Calculated properties

| Formula | System | Theory | Remark | Isotropic ³¹P hyperfine coupling a [MHz] | Axial ³¹P hyperfine coupling b (A∥ = a + 2b) [MHz] |
|---|---|---|---|---|---|
| GaP | Zn on the Ga site complexed with Mg on the Ga site (Zn_Ga–Mg_Ga), charge -1, spin 1/2, about Cs symmetry, nucleus: P with 4 Ga at 2.35 to 2.37 Å, 3.73 Å from the atom with the most spin, mean of 2 alike | DD-PBE0 on HSE06 geometries | probably depends on the cell's size; the isotropic part lacks core polarization | 6.87 | 12.1 |
| InP | Na on the In site (Na_In), charge -1, spin 1/2, about C3v symmetry, nucleus: P with 4 In at 2.56 Å, 3.86 Å from the atom with the most spin, mean of 3 alike | PBEsol on HSE06 geometries | the isotropic part lacks core polarization; in a test radical the isotropic part was over 25% off the all-electron value | 22.7 | 18.4 |